{"formula": "aqueous cleavage of the Ge-Ge bond of GeH3-GeH3 (a cluster model of germanium) by HF2⁻ with NH4⁺", "case": "3 more explicit waters, c(etchant) = 1 mol/L, etchant preassembled, direct reaction with no adduct, alternative to the lowest route found", "xc": "PBE0-D3(BJ)/SMD//B3LYP-D4", "remark": "this method missed its lab check; rough, as a constrained structure stands in for a saddle; ωB97M-V's barriers for Ge and SiGe are far above those from measured etch rates", "activation free energy at 25 °C (largest rise from the reactants or any earlier minimum) [kJ mol⁻¹]": 152.9}
{"formula": "polar orthorhombic (Pca21) HfO2 with Gd on 6.25% of the cation sites and compensating vacancies on 1.56% of the O sites", "case": "biaxially strained (+2%) (111) film, single Hf30Gd2O63 SQS, coherent polarization reversal by exchange of the polar and nonpolar spacer layers", "xc": "DFT (r2SCAN)", "remark": "not checked against measurements", "energy difference between the reversed and initial states at fixed dopant positions [meV per formula unit]": 9.6, "spontaneous polarisation along c, taken as half the switched charge [μC/cm²]": 39.6}
{"formula": "sapphire (Al2O3)", "case": "F_{O}-H_{i} pair, spin state with total moment 1 μB for defect charge -1 and 0 μB for defect charge -2, metastable form of the defect at charge -1", "xc": "HISS", "remark": "one charge is never the lowest (negative U); it has rearranged away from the named sites; such values missed their lab check", "emission FWHM at 0 K for hole capture in charge state -2 [eV]": 0.79}
{"formula": "α-cristobalite SiO2(101) with a single-silanol density of 4.9 nm⁻²", "case": "band of the antisymmetric Mo-Cl stretch of Cl bonded to Mo (one mode per cell) at the reacting site after the step O-MoCl4* + AlMe3 → O-MoMeCl3* + AlMe2Cl (earlier: MoCl5 binds at O-H and loses Cl as HCl), cell area 1.6 nm²", "xc": "rev-vdW-DF2", "remark": "such values missed their lab check in r2SCAN+rVV10; the product may have lower forms; less sure, as it couples to atoms that were held", "vibrational frequency in the harmonic approximation [cm^-1]": 372}
{"formula": "an N vacancy near the interface of Si3N4 on GaN(1-100)", "case": "1.6 Å into the GaN from interface 2, at a site bonded to 4 Ga", "xc": "DFT (r2SCAN)", "remark": "one site in one model; one charge is only metastable; a charge may be bound only by the small cell; the same calculation in HSE06 missed its lab check", "thermodynamic charge-state transition energy (-2/-3) from the valence band top of GaN [eV]": 3.54}
{"formula": "Si(100)-(2×1), with one H on each dimer atom, then modified (H replaced by I: 0.8 per nm²)", "case": "recoil ejection of SiI from the surface, kick along the outward normal to the group SiI as a whole, which has 3 Si-Si bonds to the surface and whose Si lies 2.29 Å below the highest atom, 1.18 nm² cell at 0 K, one trajectory after a recoil of 33.0 eV", "xc": "r2SCAN molecular dynamics", "kinetic energy of the SiI centre-of-mass motion normal to the surface after 60.8 fs [eV]": 23.75, "kinetic energy of the SiI centre-of-mass motion normal to the surface after 70.02 fs [eV]": 23.06, "kinetic energy of the SiI centre-of-mass motion normal to the surface after 79.38 fs [eV]": 22.59}
{"formula": "hexagonal La2O3", "sg": "P-3m1", "case": "N on O's site next to N on O's site, charge +3, spin 1/2, on the O site with 4 La at a mean 2.39 Å and the O site with 4 La at a mean 2.39 Å, about Ci symmetry, nucleus: La with 6 O at 2.34 to 2.71 Å and 1 N at 2.98 Å, 2.98 Å from the atom with the most spin, mean of 2 alike", "xc": "DD-PBE0 on HSE06 geometries", "remark": "the isotropic part lacks core polarization", "isotropic HFCC for lanthanum-139 [MHz]": -3.56, "lanthanum-139 axial hyperfine parameter b (with A∥ = a + 2b) [MHz]": 0.24}
{"formula": "transition state of the gas-phase protolysis Sc(Me-amd)Cp2 + HCl → Sc(Me-amd)CpCl + CpH", "case": "singlet path; Me-amd: N,N'-dimethylacetamidinate", "xc": "ωB97X-D3(BJ)", "H···C separation in the nascent bond [Å]": 1.42, "Mayer's bond order for the nascent hydrogen-carbon bond": 0.36}